Relaxed structures from a DFT study of N on O's site near the interface of SiO2 on the polar faces of Al0.25Ga0.75N

They can include metastable forms and reference structures, such as a clean host or a free molecule. Learned potentials proposed many of the starting structures, and made any amorphous part.

A periodic cell (Al20Ga59H6N76O72Si33, charge +2, net moment 1 μB), relaxed in r2SCAN:
266
Lattice="11.4786 0 0 -0.4415 11.4701 0 0.8757 -0.6175 24.9292" pbc="T T T"
N 8.489 7.166 0.502
N 2.294 8.828 0.459
N 4.62 11.054 0.59
N 9.398 4.145 0.697
N 3.29 5.708 0.73
N 0.156 6.437 0.715
N 5.417 7.924 0.694
N 6.236 4.884 0.759
N 1.873 0.405 0.878
N 10.368 1.123 0.945
N 7.22 1.895 0.883
N 1.028 3.384 0.86
N 10.747 9.553 0.859
N 7.779 10.318 0.855
N 4.127 2.688 0.963
Ga 10.287 7.701 1.234
Ga 4.09 9.292 1.212
Ga 3.74 0.838 1.302
Ga 11.149 4.69 1.339
Ga 8.025 5.395 1.254
Ga 1.917 7.022 1.268
Ga 7.213 8.507 1.306
Al 1.046 10.055 1.283
Ga 6.785 0.074 1.351
Ga 9.009 2.382 1.412
Ga 2.781 3.966 1.429
Al 5.015 6.166 1.379
Al 9.48 10.846 1.444
Al 0.588 1.646 1.465
Ga 5.904 3.161 1.506
N 10.271 7.712 3.226
N 4.103 9.218 3.229
N 1.096 9.974 3.213
N 6.771 0.079 3.316
N 3.723 0.846 3.291
N 0.621 1.635 3.337
N 11.166 4.68 3.295
N 8.031 5.439 3.253
N 5.003 6.21 3.288
N 1.969 7.002 3.267
N 7.156 8.477 3.268
N 9.44 10.787 3.327
N 8.97 2.396 3.368
N 5.903 3.197 3.427
N 2.803 3.987 3.371
Ga 1.948 0.32 3.869
Ga 10.32 1.115 3.932
Ga 4.114 2.643 3.942
Ga 1.027 3.429 3.945
Ga 9.388 4.204 3.922
Al 6.316 4.969 3.919
Al 3.259 5.738 3.906
Ga 0.162 6.47 3.868
Ga 8.509 7.211 3.885
Al 5.418 7.98 3.86
Al 2.38 8.749 3.877
Ga 10.778 9.492 3.861
Ga 7.657 10.264 3.913
Ga 4.566 11.011 3.909
Ga 7.203 1.865 3.965
N 1.94 0.332 5.831
N 6.323 4.966 5.829
N 3.23 5.743 5.821
N 5.409 8.017 5.786
N 2.404 8.725 5.818
N 10.771 9.503 5.829
N 10.315 1.103 5.889
N 7.184 1.833 5.918
N 4.106 2.636 5.899
N 0.991 3.436 5.89
N 9.438 4.208 5.885
N 0.183 6.435 5.86
N 8.516 7.231 5.853
N 7.621 10.3 5.897
N 4.592 10.999 5.895
Ga 8.973 2.398 6.44
Al 1.923 6.969 6.413
Ga 10.298 7.721 6.434
Al 4.138 9.246 6.443
Ga 1.063 10.021 6.432
Ga 9.43 10.77 6.444
Al 6.754 0.08 6.465
Ga 3.697 0.83 6.477
Ga 0.623 1.615 6.455
Ga 5.885 3.183 6.476
Ga 2.777 3.948 6.454
Al 11.179 4.683 6.455
Ga 8.077 5.452 6.516
Ga 5.004 6.237 6.492
Ga 7.17 8.488 6.477
N 1.926 6.943 8.329
N 6.744 0.102 8.385
N 0.657 1.567 8.42
N 8.964 2.385 8.384
N 2.806 3.903 8.406
N 11.176 4.644 8.36
N 10.268 7.741 8.393
N 4.181 9.224 8.379
N 1.081 10.081 8.413
N 9.439 10.76 8.435
N 3.671 0.867 8.466
N 5.851 3.222 8.451
N 8.037 5.432 8.495
N 5.056 6.235 8.504
N 7.127 8.464 8.466
Ga 10.321 1.133 8.916
Ga 0.116 6.446 8.925
Ga 2.384 8.739 8.904
Ga 7.622 10.264 8.942
Al 1.95 0.351 9.046
Ga 7.186 1.912 8.976
Al 4.109 2.664 8.951
Ga 1.036 3.377 9.042
Ga 9.411 4.157 9.033
Ga 3.273 5.669 9.027
Ga 10.815 9.484 9.001
Ga 4.555 11.024 9.019
Al 6.312 4.944 9.129
Ga 8.511 7.232 9.098
Al 5.415 7.988 9.143
N 4.077 2.703 10.804
N 2.369 8.664 10.846
N 10.303 1.141 10.873
N 0.14 6.478 10.856
N 7.663 10.302 10.912
N 1.973 0.367 11.022
N 7.226 1.91 10.954
N 0.987 3.279 11.007
N 9.422 4.06 10.988
N 3.2 5.703 11.027
N 10.854 9.53 11.024
N 6.311 4.919 11.101
N 8.52 7.254 11.061
N 4.567 11.008 11.107
Al 1.869 6.932 11.172
N 5.343 8.066 11.151
Ga 9.474 10.79 11.167
Ga 6.809 0.134 11.463
Ga 3.784 0.977 11.506
Al 8.97 2.318 11.492
Ga 11.212 4.665 11.512
Al 0.549 1.52 11.591
Ga 5.798 3.09 11.582
Ga 1.191 10.015 11.575
Ga 2.741 3.885 11.669
Ga 8.142 5.408 11.665
Ga 10.329 7.715 11.743
Ga 7.193 8.541 11.665
Al 3.935 9.295 11.671
Ga 4.967 6.199 11.808
O 5.173 1.931 13.054
O 2.601 9.762 13.085
O 11.615 0.893 13.207
H 2.802 3.771 13.185
O 11.425 5.182 13.234
O 7.896 0.427 13.342
N 8.927 1.341 13.286
H 10.488 7.879 13.263
O 8.713 5.318 13.372
O 7.33 9.155 13.414
O 5.037 6.034 13.632
Si 10.114 5.198 14.155
Si 10.417 0.723 14.25
Si 7.74 10.378 14.314
O 9.334 10.696 14.468
Si 5.21 2.363 14.643
O 3.414 7.797 14.55
O 6.405 3.486 14.721
Si 2.998 9.342 14.656
O 4.323 10.256 14.803
O 10.122 3.757 14.921
Si 4.193 6.421 14.955
O 3.736 2.826 15.098
O 3.005 5.339 15.236
O 10.208 6.388 15.263
O 5.623 1.13 15.595
O 10.768 1.414 15.637
O 1.155 3.357 15.621
O 6.789 10.585 15.567
Si 2.696 3.854 15.806
O 1.931 9.54 15.837
O 7.787 5.627 15.872
Si 5.245 11.022 15.885
Si 11.096 2.998 15.963
Si 7.121 4.134 16.042
O 5.078 6.653 16.328
Si 9.005 6.657 16.3
O 8.733 8.281 16.401
O 8.13 3.045 16.676
O 10.996 9.679 16.655
O 5.914 4.325 17.104
Si 1.028 9.398 17.202
Si 9.534 9.399 17.309
O 4.731 10.601 17.333
O 2.959 3.839 17.373
O 10.596 3.249 17.484
O 8.645 10.743 17.524
Si 5.582 5.814 17.664
O 9.46 6.229 17.783
O 1.102 7.937 17.93
Si 9.058 3.021 18.022
O 1.504 10.545 18.256
O 6.911 6.319 18.486
O 8.934 1.598 18.748
O 4.372 5.673 18.708
Si 3.123 4.635 18.756
O 9.862 8.906 18.814
Si 5.354 -0.438 18.903
Si 8.493 0.053 18.852
Si 8.408 5.806 18.946
O 6.91 -0.064 18.994
O 8.534 4.183 19.029
O 1.818 5.552 19.011
O 4.508 0.922 19.147
Si 1.389 7.082 19.312
Si 1.706 -0.363 19.781
O 3.408 3.447 19.795
O 4.472 9.745 19.797
O 2.101 1.194 19.971
O 2.617 7.835 20.038
Si 3.583 1.874 20.104
Si 9.941 9.846 20.153
O 8.657 10.814 20.175
O 11.202 10.846 20.151
O 8.892 6.489 20.315
O 11.566 6.93 20.284
Si 3.29 9.128 20.742
O 2.171 10.294 20.839
Si 10.174 7.142 21.075
O 9.987 8.738 21.306
O 4.322 1.913 21.533
O 5.8 -0.242 22.068
O 3.66 8.68 22.262
Si 5.245 1.161 22.605
O 10.111 6.471 22.577
O 5.355 4.185 23.236
O 1.569 7.3 23.238
O 6.154 8.633 23.162
O 11.48 4.271 23.294
O 6.441 1.932 23.392
O 10.194 1.905 23.394
O 8.783 4.106 23.394
O 2.754 4.687 23.352
O 7.397 6.247 23.403
O 1.55 0.872 23.507
O 4.674 6.606 23.548
Ga 6.021 10.374 23.512
O 8.207 -0.566 23.573
O 8.732 8.321 23.587
Si 2.704 8.372 23.559
O 10.343 10.338 23.632
O 4.137 0.624 23.744
Ga 7.021 3.714 23.733
Ga 1.193 5.564 23.682
Si 8.954 6.734 23.688
O 1.993 9.848 23.691
Si 10.209 3.452 23.804
Si 6.148 7.231 23.84
Ga 11.282 0.585 23.886
Si 4.204 5.068 23.851
Si 2.715 -0.068 24.042
Si 8.866 9.851 24.007
H 8.059 1.251 24.786
H 1.934 2.752 24.763
H 11.567 9.032 24.766
H 5.104 2.118 24.878

A periodic cell (Al20Ga59H6N76O72Si33, charge +2, net moment 1 μB), relaxed in r2SCAN:
266
Lattice="11.4786 0 0 -0.4415 11.4701 0 0.8757 -0.6175 24.9292" pbc="T T T"
N 2.307 8.841 0.436
N 8.523 7.198 0.518
N 4.63 11.077 0.586
N 9.426 4.173 0.707
N 3.326 5.716 0.743
N 0.186 6.442 0.712
N 5.429 7.954 0.69
N 6.29 4.975 0.802
N 7.788 10.342 0.847
N 1.873 0.406 0.869
N 10.371 1.133 0.937
N 7.235 1.932 0.852
N 4.148 2.703 0.906
N 1.048 3.391 0.866
N 10.756 9.571 0.864
Ga 4.093 9.32 1.231
Ga 3.741 0.859 1.306
Ga 8.095 5.438 1.33
Ga 1.936 7.037 1.281
Ga 10.327 7.721 1.257
Ga 7.234 8.54 1.333
Al 1.054 10.062 1.306
Ga 6.801 0.11 1.359
Ga 9.026 2.404 1.427
Ga 2.799 3.968 1.446
Ga 11.181 4.703 1.371
Al 5.026 6.219 1.432
Al 0.591 1.655 1.473
Ga 5.921 3.202 1.465
Al 9.487 10.862 1.463
N 10.293 7.739 3.231
N 4.116 9.247 3.224
N 1.11 9.997 3.217
N 6.786 0.113 3.308
N 3.733 0.875 3.276
N 0.631 1.655 3.335
N 11.187 4.705 3.311
N 8.06 5.47 3.284
N 5.017 6.246 3.308
N 1.988 7.03 3.262
N 7.17 8.508 3.275
N 9.452 10.812 3.333
N 8.988 2.423 3.368
N 5.921 3.232 3.385
N 2.823 4.01 3.369
Ga 1.96 0.345 3.892
Ga 4.14 2.671 3.948
Al 6.331 4.995 3.934
Al 3.269 5.765 3.927
Ga 0.181 6.5 3.896
Ga 8.533 7.253 3.918
Al 5.433 8.018 3.892
Al 2.393 8.778 3.897
Ga 10.791 9.522 3.891
Ga 7.671 10.301 3.943
Ga 4.581 11.044 3.923
Ga 10.333 1.137 3.958
Ga 7.218 1.901 3.974
Ga 1.046 3.443 3.964
Ga 9.414 4.221 3.958
N 1.95 0.364 5.838
N 6.331 4.995 5.823
N 3.236 5.778 5.824
N 5.42 8.055 5.796
N 2.413 8.762 5.819
N 10.779 9.542 5.843
N 10.329 1.133 5.9
N 7.205 1.865 5.917
N 4.129 2.671 5.886
N 1.008 3.458 5.895
N 9.454 4.231 5.906
N 0.198 6.474 5.865
N 8.533 7.275 5.862
N 7.639 10.338 5.906
N 4.61 11.03 5.888
Al 1.938 7.011 6.442
Al 6.77 0.113 6.497
Ga 3.715 0.863 6.487
Ga 0.631 1.641 6.491
Ga 8.99 2.416 6.481
Ga 5.906 3.211 6.495
Ga 2.795 3.979 6.466
Al 11.204 4.719 6.468
Ga 8.083 5.493 6.516
Ga 5.014 6.27 6.51
Ga 10.315 7.765 6.476
Ga 7.18 8.529 6.511
Al 4.143 9.282 6.471
Ga 1.07 10.052 6.474
Ga 9.444 10.807 6.495
N 1.937 6.993 8.341
N 6.766 0.138 8.398
N 3.69 0.91 8.437
N 8.992 2.405 8.433
N 5.878 3.249 8.449
N 2.821 3.939 8.4
N 11.209 4.687 8.351
N 10.283 7.794 8.42
N 4.174 9.261 8.386
N 1.075 10.122 8.43
N 0.653 1.593 8.456
N 8.034 5.478 8.465
N 5.059 6.267 8.501
N 7.133 8.506 8.472
N 9.454 10.817 8.476
Al 4.127 2.698 8.948
Ga 10.337 1.153 8.978
Ga 7.197 1.933 9.033
Ga 9.429 4.227 8.987
Ga 3.272 5.711 9.044
Ga 0.133 6.489 8.954
Ga 2.374 8.793 8.967
Ga 7.645 10.302 9.015
Al 1.985 0.383 9.07
Ga 1.056 3.408 9.06
Al 6.32 4.978 9.129
Ga 8.519 7.272 9.108
Ga 10.814 9.544 9.106
Ga 4.567 11.064 9.051
Al 5.412 8.028 9.153
N 4.1 2.754 10.782
N 9.437 4.171 10.888
N 0.161 6.484 10.876
N 2.32 8.732 10.897
N 7.645 10.28 10.928
N 2.051 0.421 10.976
N 7.254 1.949 11.005
N 1.004 3.281 11.001
N 3.189 5.738 11.032
N 10.311 1.024 11.138
N 6.313 4.954 11.085
N 8.527 7.273 11.054
N 5.311 8.083 11.138
N 10.847 9.541 11.082
N 4.563 11.039 11.051
Al 1.872 6.989 11.214
Ga 3.834 1.025 11.526
Al 8.957 2.508 11.486
Ga 11.223 4.661 11.508
Ga 6.801 0.133 11.565
Ga 5.803 3.122 11.59
Ga 8.139 5.457 11.638
Ga 9.388 10.651 11.553
Al 0.646 1.513 11.686
Ga 2.756 3.907 11.657
Ga 7.161 8.528 11.677
Al 3.917 9.353 11.664
Ga 1.143 10.154 11.74
Ga 4.961 6.226 11.796
Ga 10.347 7.716 11.754
N 10.255 1.851 12.587
O 5.055 1.926 13.018
O 0.611 0.241 13.111
O 2.676 9.781 13.127
H 2.799 3.753 13.174
O 11.386 5.134 13.241
O 7.179 0.13 13.32
O 8.662 5.155 13.34
H 10.477 7.828 13.28
O 7.395 8.942 13.445
O 5.036 6 13.613
O 9.185 10.856 13.713
Si 10.694 0.665 13.837
Si 10.062 5.132 14.139
Si 7.516 10.413 14.056
Si 5.195 2.229 14.631
O 3.325 7.685 14.56
O 6.395 3.352 14.714
Si 3.03 9.261 14.671
Si 4.181 6.346 14.937
O 4.43 10.026 14.872
O 10.077 3.741 14.974
O 3.736 2.704 15.135
O 3.023 5.232 15.21
O 10.123 6.37 15.2
O 10.826 1.312 15.286
O 1.152 3.245 15.521
O 5.592 0.986 15.571
O 6.927 10.474 15.566
Si 11.093 2.851 15.837
Si 2.681 3.753 15.764
O 1.913 9.491 15.814
O 7.765 5.503 15.884
Si 5.372 10.887 15.861
Si 7.107 4.001 16.033
O 5.082 6.563 16.308
Si 8.958 6.575 16.284
O 8.655 8.18 16.454
O 10.923 9.577 16.608
O 8.11 2.915 16.688
O 5.892 4.209 17.09
Si 0.97 9.318 17.138
O 2.862 3.777 17.348
Si 9.473 9.305 17.312
O 4.856 10.497 17.333
O 10.626 2.952 17.39
Si 5.593 5.71 17.631
O 8.61 10.657 17.577
O 9.478 6.135 17.751
O 1.074 7.866 17.891
Si 9.096 2.877 17.985
O 1.419 10.457 18.214
O 6.929 6.171 18.487
Si 3.1 4.588 18.705
O 4.368 5.599 18.668
O 8.954 1.505 18.798
O 9.854 8.824 18.816
Si 8.467 -0.02 18.893
Si 8.447 5.684 18.916
Si 4.915 10.993 18.871
O 8.638 4.071 18.996
O 1.819 5.519 19.014
O 6.883 -0.045 19.083
O 4.445 0.859 19.058
Si 1.378 7.047 19.281
Si 1.633 -0.421 19.714
O 3.385 3.394 19.746
O 1.988 1.155 19.805
O 4.462 9.741 19.82
Si 3.471 1.805 19.958
O 2.587 7.83 20.021
Si 9.903 9.766 20.148
O 8.606 10.709 20.213
O 11.155 10.776 20.16
O 8.918 6.362 20.308
O 11.572 6.889 20.277
Si 3.252 9.124 20.718
O 2.147 10.309 20.796
Si 10.174 7.076 21.05
O 9.95 8.66 21.305
O 4.085 1.75 21.455
O 5.877 -0.239 22.054
O 3.626 8.705 22.261
Si 5.06 1.062 22.479
O 10.146 6.469 22.592
O 6.278 1.955 23.141
O 6.12 8.628 23.142
O 1.601 7.252 23.22
O 5.424 4.022 23.349
O 11.56 4.225 23.294
O 10.173 1.916 23.423
O 8.892 4.175 23.355
O 2.816 4.619 23.365
O 7.431 6.22 23.434
O 1.529 0.879 23.507
O 4.786 6.483 23.483
O 8.192 -0.562 23.569
O 8.683 8.32 23.589
Si 2.668 8.383 23.551
O 10.328 10.337 23.598
Ga 6.012 10.365 23.551
O 4.103 0.509 23.695
Ga 1.254 5.527 23.692
Si 9.026 6.76 23.714
O 1.899 9.825 23.682
Si 10.269 3.46 23.824
Ga 7.163 4.218 23.797
Ga 11.262 0.582 23.885
Si 4.25 4.999 23.891
Si 6.162 7.249 23.857
Si 2.653 -0.102 24.045
Si 8.86 9.86 24.003
H 8.13 1.284 24.757
H 5.088 2.144 24.821
H 1.945 2.765 24.769
H 11.576 9.052 24.773

A periodic cell (Al20Ga59H6N76O72Si33, charge +3), relaxed in r2SCAN:
266
Lattice="11.4786 0 0 -0.4415 11.4701 0 0.8757 -0.6175 24.9292" pbc="T T T"
N 8.503 7.181 0.517
N 2.308 8.842 0.46
N 4.636 11.072 0.605
N 9.413 4.162 0.708
N 3.306 5.72 0.744
N 0.168 6.451 0.727
N 5.43 7.942 0.705
N 6.252 4.904 0.764
N 1.893 0.419 0.879
N 10.383 1.134 0.948
N 7.235 1.912 0.884
N 1.043 3.4 0.872
N 10.763 9.571 0.867
N 7.795 10.337 0.862
N 4.141 2.699 0.96
Ga 10.302 7.721 1.25
Ga 4.102 9.308 1.232
Ga 3.753 0.852 1.328
Ga 8.045 5.415 1.278
Ga 1.929 7.04 1.284
Ga 7.229 8.528 1.325
Al 1.062 10.07 1.3
Ga 6.805 0.092 1.371
Ga 9.027 2.397 1.421
Ga 2.795 3.978 1.447
Ga 11.165 4.706 1.359
Al 5.03 6.187 1.397
Al 0.606 1.66 1.47
Ga 5.919 3.178 1.51
Al 9.494 10.859 1.46
N 10.29 7.736 3.237
N 4.12 9.242 3.238
N 1.113 9.998 3.224
N 6.79 0.102 3.326
N 3.738 0.867 3.306
N 0.636 1.654 3.344
N 11.185 4.703 3.314
N 8.051 5.46 3.268
N 5.022 6.231 3.298
N 1.986 7.027 3.276
N 7.175 8.501 3.279
N 9.457 10.809 3.339
N 8.992 2.416 3.375
N 5.925 3.217 3.427
N 2.822 4.006 3.383
Ga 1.962 0.34 3.896
Ga 9.407 4.222 3.945
Al 6.333 4.989 3.937
Al 3.276 5.763 3.921
Ga 0.181 6.499 3.89
Ga 8.53 7.238 3.907
Al 5.438 8.004 3.878
Al 2.398 8.775 3.897
Ga 10.796 9.516 3.885
Ga 7.677 10.287 3.942
Ga 4.588 11.032 3.934
Ga 10.339 1.133 3.954
Ga 7.225 1.885 3.984
Ga 4.137 2.663 3.96
Ga 1.045 3.445 3.964
N 6.343 4.988 5.838
N 3.247 5.773 5.827
N 5.431 8.047 5.794
N 2.421 8.759 5.83
N 10.787 9.536 5.844
N 1.952 0.361 5.852
N 10.335 1.129 5.901
N 7.216 1.858 5.929
N 4.136 2.664 5.906
N 1.011 3.455 5.907
N 9.46 4.227 5.905
N 0.202 6.47 5.874
N 8.54 7.264 5.868
N 7.645 10.332 5.911
N 4.62 11.029 5.906
Al 1.945 7.004 6.433
Al 6.781 0.111 6.509
Ga 3.72 0.856 6.493
Ga 0.63 1.636 6.499
Ga 8.998 2.413 6.484
Ga 5.918 3.203 6.502
Ga 2.803 3.977 6.46
Al 11.203 4.718 6.469
Ga 8.094 5.485 6.525
Ga 5.025 6.269 6.503
Ga 10.319 7.762 6.471
Ga 7.189 8.525 6.506
Al 4.159 9.277 6.465
Ga 1.074 10.048 6.471
Ga 9.45 10.803 6.49
N 1.949 6.981 8.342
N 6.783 0.143 8.418
N 9.003 2.402 8.423
N 2.833 3.932 8.403
N 11.209 4.685 8.371
N 10.296 7.792 8.429
N 4.202 9.258 8.384
N 1.085 10.111 8.442
N 3.694 0.9 8.454
N 0.656 1.586 8.466
N 5.892 3.238 8.465
N 8.056 5.467 8.491
N 5.077 6.268 8.502
N 7.152 8.505 8.478
N 9.465 10.802 8.455
Al 4.14 2.687 8.945
Ga 0.145 6.493 8.948
Ga 2.406 8.784 8.925
Ga 10.325 1.138 9.046
Ga 1.066 3.401 9.036
Ga 9.434 4.192 9.018
Ga 3.296 5.703 9.027
Ga 7.665 10.303 9.016
Al 1.986 0.378 9.069
Ga 7.233 1.938 9.069
Al 6.326 4.971 9.124
Ga 8.532 7.273 9.105
Ga 10.813 9.547 9.095
Ga 4.584 11.064 9.053
Al 5.438 8.027 9.154
N 4.108 2.741 10.785
N 9.457 4.149 10.948
N 0.183 6.516 10.891
N 2.387 8.711 10.86
N 7.697 10.317 10.941
N 2.024 0.398 11.01
N 10.303 1.165 11.025
N 1.024 3.301 11
N 3.223 5.734 11.02
N 7.302 1.969 11.057
N 6.314 4.951 11.081
N 8.544 7.28 11.061
N 10.855 9.577 11.123
N 4.573 11.045 11.055
Al 1.914 6.982 11.182
N 5.359 8.095 11.152
Ga 11.252 4.693 11.448
Ga 9.444 10.816 11.496
Ga 6.818 0.149 11.563
Ga 3.83 1.016 11.559
Al 0.614 1.53 11.606
Al 9.053 2.464 11.645
Ga 5.822 3.109 11.585
Ga 2.786 3.912 11.637
Ga 8.131 5.453 11.59
Ga 1.216 10.068 11.627
Ga 7.211 8.57 11.699
Al 3.966 9.353 11.656
Ga 4.989 6.237 11.797
Ga 10.34 7.747 11.761
O 4.972 1.895 13.026
O 2.624 9.802 13.099
O 11.887 0.791 13.22
H 2.805 3.801 13.163
O 11.36 5.046 13.235
O 7.141 0.148 13.33
O 8.591 5.216 13.346
H 10.467 7.727 13.303
O 7.476 8.998 13.464
N 9.698 2.337 13.578
O 5.039 6.01 13.617
O 9.154 11.01 13.85
Si 10.004 5.091 14.036
Si 10.557 0.843 14.111
Si 7.503 10.468 14.096
O 3.305 7.704 14.476
Si 5.082 2.229 14.628
O 9.993 3.341 14.57
Si 3.009 9.278 14.639
O 6.246 3.397 14.686
O 4.409 10.052 14.809
Si 4.156 6.38 14.913
O 3.613 2.704 15.128
O 2.993 5.265 15.188
O 10.162 5.937 15.381
O 1.042 3.383 15.496
O 5.51 1.012 15.585
O 10.896 1.224 15.649
O 6.864 10.508 15.586
Si 2.622 3.809 15.763
O 7.662 5.544 15.849
O 1.956 9.485 15.835
Si 11.108 2.802 15.934
Si 5.301 10.905 15.856
Si 6.963 4.059 15.99
Si 8.938 6.475 16.317
O 5.015 6.616 16.305
O 8.811 8.102 16.343
O 8.027 2.99 16.578
O 10.997 9.576 16.594
O 5.788 4.256 17.08
Si 1.026 9.322 17.172
O 10.456 3.267 17.308
O 2.744 3.809 17.345
Si 9.544 9.261 17.255
O 4.752 10.49 17.307
O 8.648 10.601 17.463
Si 5.491 5.759 17.638
O 9.361 6.084 17.812
Si 8.94 2.947 17.927
O 1.094 7.864 17.918
O 1.471 10.472 18.237
O 6.819 6.21 18.502
O 8.945 1.495 18.582
Si 3.026 4.577 18.73
O 4.258 5.63 18.651
Si 8.487 -0.048 18.753
O 9.87 8.805 18.775
O 6.907 -0.112 18.948
Si 4.912 10.953 18.858
O 8.419 4.047 18.996
Si 8.307 5.681 18.97
O 4.487 0.834 19.108
O 1.741 5.487 19.079
Si 1.348 7.038 19.324
O 3.392 3.368 19.718
Si 1.687 -0.436 19.759
O 4.484 9.688 19.8
O 2.065 1.131 19.922
Si 3.555 1.798 20.038
O 2.579 7.793 20.052
Si 9.913 9.764 20.104
O 8.657 10.764 20.095
O 11.199 10.73 20.16
O 8.839 6.345 20.334
O 11.511 6.914 20.282
Si 3.284 9.082 20.729
O 2.187 10.268 20.822
Si 10.107 7.077 21.059
O 9.858 8.667 21.269
O 4.287 1.86 21.478
O 5.865 -0.219 22.079
O 3.661 8.662 22.261
Si 5.221 1.168 22.569
O 10.093 6.457 22.584
O 5.357 4.172 23.246
O 6.143 8.644 23.174
O 6.411 1.982 23.333
O 11.497 4.273 23.302
O 1.57 7.307 23.253
O 10.203 1.91 23.415
O 8.804 4.107 23.388
O 2.762 4.688 23.369
O 7.404 6.243 23.425
O 1.564 0.888 23.518
O 4.706 6.588 23.544
O 8.215 -0.553 23.578
O 8.722 8.329 23.606
Si 2.705 8.384 23.564
O 10.352 10.342 23.623
Ga 6.03 10.381 23.552
O 4.152 0.616 23.721
Ga 7.049 3.779 23.744
Ga 1.201 5.573 23.692
Si 8.963 6.745 23.708
O 2 9.861 23.683
Si 10.226 3.459 23.816
Ga 11.297 0.586 23.883
Si 4.206 5.07 23.877
Si 6.162 7.242 23.858
Si 2.724 -0.061 24.045
Si 8.876 9.861 24.014
H 8.096 1.261 24.787
H 1.945 2.776 24.775
H 11.582 9.048 24.775
H 5.098 2.125 24.875
